DFT results

formula	symmetry	theory	ideal switching field [MV/cm]
YBiO3	R3c	a switching path (energies and Berry phases in r2SCAN)	18.7
AgZn2InTe4	I-42m	a symmetry test for polarity (on r2SCAN+rVV10's structure)	0